β-Si3N4 (P63/m), Rh on Si's site, net spin 0 μB at charge -3 and 1 μB at charge -4 / r²SCAN (remark: one charge is never the lowest (negative U); the spin is unsure; an unsure charge correction; such values missed their lab check) / energy released on relaxing charge state -3 from the equilibrium geometry of charge state -4 to its own 1.05 eV / Huang–Rhys factor in charge state -3, starting from the geometry of charge state -4 29 / effective harmonic phonon energy of the q = -3 potential energy curve in the -3/-4 configuration coordinate diagram 31 meV / energy released on relaxing charge state -4 from the equilibrium geometry of charge state -3 to its own 0.94 eV / Huang–Rhys factor in charge state -4, starting from the geometry of charge state -3 28 / effective harmonic phonon energy of the q = -4 potential energy curve in the -3/-4 configuration coordinate diagram 28 meV
monoclinic hafnium oxide (P2$_1$/c), tellurium atom occupying an oxygen lattice site, on the O site with 4 Hf neighbours at a mean 2.20 Å, net spin 0 μB at charge +4 and 1 μB at charge +3 / DD-r2SCAN (remark: it has rearranged away from the named sites; one charge is never the lowest (negative U); an unsure charge correction; such values missed their lab check) / energy released on relaxing charge state +4 from the equilibrium geometry of charge state +3 to its own 1.65 eV / Huang–Rhys factor in charge state +4, starting from the geometry of charge state +3 46 / effective harmonic phonon energy of the q = +4 potential energy curve in the +4/+3 configuration coordinate diagram 32 meV / energy released on relaxing charge state +3 from the equilibrium geometry of charge state +4 to its own 1.50 eV / Huang–Rhys factor in charge state +3, starting from the geometry of charge state +4 51 / effective harmonic phonon energy of the q = +3 potential energy curve in the +4/+3 configuration coordinate diagram 25 meV
α-germanium, antimony–vacancy pair, net spin 1 μB at charge 0 and 2 μB at charge -1 / HSE06 (remark: the spin is unsure; depends on the cell's size; such values missed their lab check) / energy released on relaxing charge state 0 from the equilibrium geometry of charge state -1 to its own 0.03 eV / Huang–Rhys factor in charge state 0, starting from the geometry of charge state -1 5.0 / effective harmonic phonon energy of the q = 0 potential energy curve in the 0/-1 configuration coordinate diagram 6 meV / energy released on relaxing charge state -1 from the equilibrium geometry of charge state 0 to its own 0.08 eV / Huang–Rhys factor in charge state -1, starting from the geometry of charge state 0 10 / effective harmonic phonon energy of the q = -1 potential energy curve in the 0/-1 configuration coordinate diagram 8 meV
4H-silicon carbide, platinum atom occupying a silicon lattice site, on the hexagonal site of Si, net spin 3 μB at charge -1 and 2 μB at charge -2 / DD-r2SCAN (remark: such values missed their lab check) / energy released on relaxing charge state -1 from the equilibrium geometry of charge state -2 to its own 0.26 eV / Huang–Rhys factor in charge state -1, starting from the geometry of charge state -2 4.3 / effective harmonic phonon energy of the q = -1 potential energy curve in the -1/-2 configuration coordinate diagram 49 meV / energy released on relaxing charge state -2 from the equilibrium geometry of charge state -1 to its own 0.26 eV / Huang–Rhys factor in charge state -2, starting from the geometry of charge state -1 4.2 / effective harmonic phonon energy of the q = -2 potential energy curve in the -1/-2 configuration coordinate diagram 49 meV
InGaZnO4 (P2/m), Rh on Ga's site, with its cations ordered, net spin 2 μB at charge 0 and 1 μB at charge -1 / HSE06 (remark: such values missed their lab check) / energy released on relaxing charge state 0 from the equilibrium geometry of charge state -1 to its own 1.02 eV / Huang–Rhys factor in charge state 0, starting from the geometry of charge state -1 38 / effective harmonic phonon energy of the q = 0 potential energy curve in the 0/-1 configuration coordinate diagram 22 meV / energy released on relaxing charge state -1 from the equilibrium geometry of charge state 0 to its own 0.98 eV / Huang–Rhys factor in charge state -1, starting from the geometry of charge state 0 36 / effective harmonic phonon energy of the q = -1 potential energy curve in the 0/-1 configuration coordinate diagram 22 meV
diamond cubic silicon (Fd$\bar{3}$m), interstitial fluorine adjacent to substitutional gold, net spin 1 μB at charge +1 and 2 μB at charge 0 / r²SCAN (remark: it has rearranged away from the named sites; the spin is unsure; such values missed their lab check) / energy released on relaxing charge state +1 from the equilibrium geometry of charge state 0 to its own 0.06 eV / Huang–Rhys factor in charge state +1, starting from the geometry of charge state 0 5.6 / effective harmonic phonon energy of the q = +1 potential energy curve in the +1/0 configuration coordinate diagram 11 meV / energy released on relaxing charge state 0 from the equilibrium geometry of charge state +1 to its own 0.07 eV / Huang–Rhys factor in charge state 0, starting from the geometry of charge state +1 7.7 / effective harmonic phonon energy of the q = 0 potential energy curve in the +1/0 configuration coordinate diagram 10 meV
wurtzite aluminum nitride (P6$_3$mc), nickel atom occupying an aluminum lattice site, net spin 3 μB at charge 0 and 2 μB at charge -1 / DD-r2SCAN (remark: such values missed their lab check) / energy released on relaxing charge state 0 from the equilibrium geometry of charge state -1 to its own 0.72 eV / Huang–Rhys factor in charge state 0, starting from the geometry of charge state -1 8.6 / effective harmonic phonon energy of the q = 0 potential energy curve in the 0/-1 configuration coordinate diagram 76 meV / energy released on relaxing charge state -1 from the equilibrium geometry of charge state 0 to its own 0.74 eV / Huang–Rhys factor in charge state -1, starting from the geometry of charge state 0 9.1 / effective harmonic phonon energy of the q = -1 potential energy curve in the 0/-1 configuration coordinate diagram 74 meV
wurtzite GaN (P63mc), Cd on Ga's site next to Si on Ga's site, net spin 1 μB at charge +1 and 0 μB at charge 0 / DD-r2SCAN (remark: from an extrapolated curve; such values missed their lab check) / energy released on relaxing charge state +1 from the equilibrium geometry of charge state 0 to its own 0.40 eV / Huang–Rhys factor in charge state +1, starting from the geometry of charge state 0 9.9
monoclinic zirconia, chromium atom occupying a zirconium lattice site, net spin 3 μB at charge -1 and 4 μB at charge -2 / HISS (remark: such values missed their lab check) / energy released on relaxing charge state -1 from the equilibrium geometry of charge state -2 to its own 2.18 eV / energy released on relaxing charge state -2 from the equilibrium geometry of charge state -1 to its own 1.49 eV
HfZrO4 (Pc), Mg on Hf's site, net spin 0 μB at charge 0 and 1 μB at charge -1 / r²SCAN (remark: the same atoms are lower as another defect; one charge is never the lowest (negative U); from an extrapolated curve; such values missed their lab check) / energy released on relaxing charge state 0 from the equilibrium geometry of charge state -1 to its own 1.96 eV / energy released on relaxing charge state -1 from the equilibrium geometry of charge state 0 to its own 4.00 eV
sapphire (alumina), interstitial carbon, net spin 1 μB at charge +1 and 0 μB at charge 0, in a metastable form at charge 0 / HSE06 (remark: one charge is never the lowest (negative U); such values missed their lab check) / energy released on relaxing charge state +1 from the equilibrium geometry of charge state 0 to its own 2.21 eV / energy released on relaxing charge state 0 from the equilibrium geometry of charge state +1 to its own 2.98 eV
alpha-quartz SiO2 (P3221), As on Si's site next to interstitial H, net spin 0 μB at charge +2 and 1 μB at charge +1 / DD-r2SCAN (remark: it has rearranged away from the named sites; one charge is never the lowest (negative U); the pair isn't bound at some charges; such values missed their lab check) / energy released on relaxing charge state +2 from the equilibrium geometry of charge state +1 to its own 3.90 eV / energy released on relaxing charge state +1 from the equilibrium geometry of charge state +2 to its own 3.60 eV
A-type lanthanum oxide, interstitial hydrogen, net spin 1 μB at charge 0 and 0 μB at charge -1, in a metastable form at charge 0 / HISS (remark: one charge is never the lowest (negative U); such values missed their lab check) / energy released on relaxing charge state 0 from the equilibrium geometry of charge state -1 to its own 1.30 eV / Huang–Rhys factor in charge state 0, starting from the geometry of charge state -1 42 / effective harmonic phonon energy of the q = 0 potential energy curve in the 0/-1 configuration coordinate diagram 27 meV / energy released on relaxing charge state -1 from the equilibrium geometry of charge state 0 to its own 1.40 eV / Huang–Rhys factor in charge state -1, starting from the geometry of charge state 0 44 / effective harmonic phonon energy of the q = -1 potential energy curve in the 0/-1 configuration coordinate diagram 28 meV
beta-gallium oxide, vacant gallium site, on the Ga site with 4 O neighbours at a mean 1.84 Å, net spin 2 μB at charge -1 and 1 μB at charge -2, in a metastable form at charge -2 / DD-r2SCAN (remark: one charge is never the lowest (negative U); such values missed their lab check) / energy released on relaxing charge state -1 from the equilibrium geometry of charge state -2 to its own 1.35 eV / Huang–Rhys factor in charge state -1, starting from the geometry of charge state -2 33 / effective harmonic phonon energy of the q = -1 potential energy curve in the -1/-2 configuration coordinate diagram 37 meV / energy released on relaxing charge state -2 from the equilibrium geometry of charge state -1 to its own 1.38 eV / Huang–Rhys factor in charge state -2, starting from the geometry of charge state -1 31 / effective harmonic phonon energy of the q = -2 potential energy curve in the -1/-2 configuration coordinate diagram 40 meV
cubic magnesium oxide (Fm$\bar{3}$m), phosphorus atom occupying an oxygen lattice site, net spin 0 μB at charge +5 and 1 μB at charge +4 / HSE06 (remark: it has rearranged away from the named sites; one charge is never the lowest (negative U); an unsure charge correction; such values missed their lab check) / energy released on relaxing charge state +5 from the equilibrium geometry of charge state +4 to its own 3.22 eV / energy released on relaxing charge state +4 from the equilibrium geometry of charge state +5 to its own 2.09 eV
gamma-indium monoselenide, interstitial phosphorus / r2SCAN+rVV10 with HSE06 band edges (remark: a lower state may be missing; unreliable, as a larger cell changes the relaxation energy greatly) / lattice reorganization energy λ (h⁺ capture, initial q = -1) 0.23 eV / mean phonon energy of the q → q + 1 hole-capture transition with q = -1 14 meV